DFT results

When a neutral vacant Rh site in Al<sub>4</sub>Cu<sub>2</sub>NiRh (Amm2) (relative to the pure elements, supercell of 32 atoms) is calculated with LDA (remark: doubtful: it includes the strain energy of another functional's geometry), the defect formation energy is 2.27 eV. We ran HSE12s on a S atom occupying a Se lattice site in Ba<sub>3</sub>BrInSe<sub>4</sub> (Fmmm) (site fraction 1/16) and found that its calculated widest gap near the Fermi level is 3.192 eV and its calculated gap between filled and empty levels is 3.192 eV. We ran HSE12s on a (010)-oriented surface of strontium metasilicate (SrSiO<sub>3</sub>) (Pna2<sub>1</sub>) (t<sub>film</sub> = 22.5 Å) and found that its calculated smallest direct gap is 5.592 eV. We ran PBEsol on the Al<sub>5</sub>Ir<sub>4</sub>Ta (101) surface (P4/mmm) (t<sub>film</sub> = 8.7 Å) and found that its density of states within about 0.2 eV of the Fermi level is 0.422 states/eV per atom. We ran r2SCAN on Sb substituting for Si (site 5 of 5) in CaSi2O5 (P-1) (1 in 8) and found that its net spin moment of the cell is 1 μB and its largest spin moment on one atom is 0.237 μB. When the Ag<sub>2</sub>BaS<sub>2</sub>Se<sub>2</sub>Sn (100) surface (C2) (t<sub>film</sub> = 8.2 Å) is calculated with r2SCAN+SOC (remark: doubtful: it includes the strain energy of another functional's geometry), the surface energy is 0.29 J/m2. We ran rVV10 on a 2D slab of GeI<sub>2</sub>La<sub>2</sub> (P-3m1) (2-layer slab) (remark: doubtful) and found that its hole mass (harmonic mean over directions) is 0.319 m_e. When Hf substituting for Zr (site 1 of 2) in MgZr6Sn (P-6m2) (1 in 18) is calculated with r2SCAN, the lattice constant a is 6.325 Å, the lattice constant c is 5.165 Å, the mean distance from the doped site to its 12 nearest neighbours is 3.156 Å and the change in volume per atom is -0.185 %. We ran LDA on the O<sub>4</sub>SnV (110) surface (I4<sub>1</sub>md) (t<sub>film</sub> = 6.9 Å) and found that its density of states within about 0.2 eV of the Fermi level is 0.310 states/eV per atom, its spin polarisation near the Fermi level is 35.44 % and its largest spin moment on one atom is 1.300 μB. When La3Y3PSb5 (P1) is calculated with HSE06, the calculated band gap is 0.00 eV. We ran SOGGA11-X on a Rh atom occupying a vanadium lattice site (site 2 of 3) in Ba<sub>2</sub>O<sub>9</sub>V<sub>3</sub> (P2<sub>1</sub>) (site fraction 1/6) and found that its calculated widest gap near the Fermi level is 4.999 eV, its calculated gap between filled and empty levels is 4.999 eV, its net spin moment of the cell is 2 μB and its largest spin moment on one atom is 1.011 μB. When a neutral vacant Br site in a sheet of Ac<sub>2</sub>Br<sub>2</sub>Si (35-atom supercell) is calculated with r2SCAN (remark: doubtful), the net spin moment of the cell is 0.498 μB and the largest spin moment on one atom is 0.013 μB.